First-principles data

Measurements on BaGa4Se7 (Pc) find a band gap of 2.64 eV. Calculations on BaGa4Se7 in Pc (on the r2SCAN+rVV10 structure) with CAM-B3LYP yield a calculated band gap of 5.14 eV.
With G0W0 from HSE06, we obtain for crednerite CuMnO2 (DFT+U geometry obtained with the r2SCAN functional) a calculated band gap of 1.96 eV.